Calculated properties

1. Ag2Cu2O2(SeO3) (P-1): r²SCAN+rVV10 ρ 6.41 g/cm^3, decomposition energy ΔE_d (compound minus competing phases) 40 meV atom⁻¹, atomization energy per atom 3.79 eV per atom
2. CaAlSi4N7 (P63mc, hexagonal): r2SCAN ρ 3.48 g/cm^3, decomposition energy ΔE_d (compound minus competing phases) 55 meV atom⁻¹, atomization energy per atom 5.81 eV per atom
3. GeSe3S (Pna21, orthorhombic): r²SCAN+rVV10 ρ 4.13 g/cm^3, decomposition energy ΔE_d (compound minus competing phases) 22 meV atom⁻¹, atomization energy per atom 3.24 eV per atom
4. Mo3C2 (Fddd): r2SCAN ρ 8.96 g/cm^3, decomposition energy ΔE_d (compound minus competing phases) 102 meV atom⁻¹, atomization energy per atom 6.46 eV per atom, total density of states (TDOS) at E_F 0.50 per eV per atom
5. Au5SbS4 (R3, rhombohedral): r²SCAN+rVV10 ρ 7.77 g/cm^3, decomposition energy ΔE_d (compound minus competing phases) 140 meV atom⁻¹, atomization energy per atom 3.40 eV per atom
6. Zr2Te3F2 (P-1, triclinic), NM calculation: r²SCAN+rVV10 ρ 5.45 g/cm^3, atomization energy per atom 5.11 eV per atom, total density of states (TDOS) at E_F 0.109 per eV per atom
7. GaPa4Se3 (Pm-3m): r2SCAN ρ 10.54 g/cm^3, decomposition energy ΔE_d (compound minus competing phases) 54 meV atom⁻¹, atomization energy per atom 5.54 eV per atom, total density of states (TDOS) at E_F 1.48 per eV per atom
8. Co3Se4 (cobalt selenide) (C2/c, monoclinic): r2SCAN ρ 6.93 g/cm^3, decomposition energy ΔE_d (compound minus competing phases) 40 meV atom⁻¹, atomization energy per atom 3.77 eV per atom, total density of states (TDOS) at E_F 0.06 per eV per atom; vs experiment: Co3Se4 (bornhardtite, Fd-3m): density = 6.17 g/cm³
9. BaCl2 (barium chloride) (P63/mmc, hexagonal): r²SCAN+rVV10 ρ 4.21 g/cm^3, decomposition energy ΔE_d (compound minus competing phases) 93 meV atom⁻¹, atomization energy per atom 4.55 eV per atom; vs experiment: BaCl2 (Pnma): density = 3.85 g/cm³, cohesive energy = 4.42 eV per atom (heats of formation)
10. Be2As2O7 (P-1): r2SCAN ρ 4.86 g/cm^3, decomposition energy ΔE_d (compound minus competing phases) 74 meV atom⁻¹, atomization energy per atom 4.85 eV per atom
11. IrTeO6 (R-3, rhombohedral): r2SCAN ρ 7.65 g/cm^3, decomposition energy ΔE_d (compound minus competing phases) 133 meV atom⁻¹, atomization energy per atom 4.00 eV per atom
12. Nb5Co4Ge (R3m): r2SCAN ρ 8.65 g/cm^3, decomposition energy ΔE_d (compound minus competing phases) 214 meV atom⁻¹, atomization energy per atom 5.52 eV per atom, total density of states (TDOS) at E_F 0.48 per eV per atom
13. Ni2ScNbO6 (nickel scandium niobium oxide) (P-1, triclinic): r²SCAN+U ρ 5.37 g/cm^3, decomposition energy ΔE_d (compound minus competing phases) 37 meV atom⁻¹
14. CsKSrSi4 (cesium potassium strontium silicide) (P213, cubic): r2SCAN ρ 2.81 g/cm^3, decomposition energy ΔE_d (compound minus competing phases) 17 meV atom⁻¹, atomization energy per atom 3.40 eV per atom
15. YMo2N3 (yttrium molybdenum nitride) (P-62m, hexagonal): r2SCAN ρ 6.02 g/cm^3, decomposition energy ΔE_d (compound minus competing phases) 215 meV atom⁻¹, atomization energy per atom 5.80 eV per atom, total density of states (TDOS) at E_F 0.18 per eV per atom
16. HfTiSe3 (hafnium titanium selenide) (P3m1, trigonal): r²SCAN+rVV10 ρ 6.97 g/cm^3, decomposition energy ΔE_d (compound minus competing phases) 17 meV atom⁻¹, atomization energy per atom 5.38 eV per atom, total density of states (TDOS) at E_F 0.32 per eV per atom
17. SnSiF (P2/c, monoclinic): r²SCAN+rVV10 ρ 4.43 g/cm^3, decomposition energy ΔE_d (compound minus competing phases) 89 meV atom⁻¹, atomization energy per atom 4.38 eV per atom, total density of states (TDOS) at E_F 0.14 per eV per atom
18. Ag4PtSe3 (silver platinum selenide) (P-1, triclinic): r²SCAN+rVV10 ρ 9.04 g/cm^3, decomposition energy ΔE_d (compound minus competing phases) 42 meV atom⁻¹, atomization energy per atom 3.53 eV per atom
19. MnFe3C (Pm-3m): r2SCAN ρ 6.80 g/cm^3, decomposition energy ΔE_d (compound minus competing phases) 171 meV atom⁻¹, atomization energy per atom 4.82 eV per atom, total density of states (TDOS) at E_F 0.88 per eV per atom
20. Ba2OSe (P4/nmm, tetragonal): r²SCAN+rVV10 ρ 5.28 g/cm^3, decomposition energy ΔE_d (compound minus competing phases) 29 meV atom⁻¹, atomization energy per atom 5.08 eV per atom
21. Ti2Ge2O5 (P2221, orthorhombic): r²SCAN+U ρ 4.50 g/cm^3, decomposition energy ΔE_d (compound minus competing phases) 68 meV atom⁻¹, total density of states (TDOS) at E_F 0.02 per eV per atom
22. BaB6 (barium boride) (Pm-3m, cubic): r2SCAN ρ 4.32 g/cm^3, atomization energy per atom 6.10 eV per atom, total density of states (TDOS) at E_F 0.01 per eV per atom; vs experiment: density = 4.25 g/cm³ (X-ray density)
23. Bi2VTe5 (P-3m1): r²SCAN+rVV10 ρ 7.22 g/cm^3, decomposition energy ΔE_d (compound minus competing phases) 91 meV atom⁻¹, atomization energy per atom 3.10 eV per atom
24. ZnIn2SnO6 (P-3m1): r²SCAN+rVV10 ρ 7.12 g/cm^3, decomposition energy ΔE_d (compound minus competing phases) 207 meV atom⁻¹, atomization energy per atom 4.42 eV per atom